- Al3AsPSb (space group Cm, No. 8): DFT-HSE06 shortest distance from Al to its first shell of neighbours 2.364 Å, longest distance from Al to its first shell of neighbours 2.637 Å